Simulation summary

crystal	theory	energy from the start [eV]
Si: silicon with 3 H added, structure e3cabb	PBEsol	0.21